Calculated properties

clean Si(111)-2×2 with adatoms, reaction SiH3CH3(g) → SiH3* + CH3* (dissociative adsorption; SiH3 goes to the Si rest atom and CH3 to the Si adatom) at an adatom and the nearest rest atom (bare Si and bare Si), 1.54 nm² cell by HSE06-D3(BJ)//r²SCAN+rVV10 (remark: not checked against measurements) → adsorption energy before reaction (negative if bound) -0.46 eV, reaction energy (from the separated reactants to the product) -2.26 eV
α-cristobalite SiO$_{2}$(101) at a hydroxyl coverage of 4.9 nm⁻² (one OH per silanol Si), reaction O-SiH2(NEt2)* + NH2 → O-SiH2(NEtCHMe)* + NH3 (hydrogen abstraction by a radical; following O-H* + SiH2(NEt2)2 → O-SiH2(NEt2)* + HNEt2; the grafted Si is bonded to one O of the surface), cell area 1.63 nm² by HSE06-D3(BJ)//r²SCAN+rVV10 (remark: not checked against measurements) → reaction energy (from the separated reactants to the separated products) -0.70 eV, reaction energy (from the separated reactants to the adsorbed products, before desorption) -0.85 eV, desorption energy of the gaseous product 0.16 eV
dissociation of adsorbed Si$_{2}$Cl$_{6}$ into 2 adsorbed SiCl$_{3}$ on Si-terminated IrSi(011) (lattice parameters b < a < c) by r²SCAN+rVV10//rev-vdW-DF2 (remark: not checked against measurements) → reaction energy (each species adsorbed separately) -2.87 eV
α-CaF$_{2}$, oxygen interstitial defect by DD-RSH-CAM (remark: a lower state may be missing; the carriers may be the host's own; a charge may not be stable; the host's gap may be too wide; this method missed its lab check) → transition level above valence band (+2/+1) 3.14 eV, transition level below conduction band (+2/+1) 10.20 eV, transition level above valence band (+1/0) 3.98 eV, transition level below conduction band (+1/0) 9.37 eV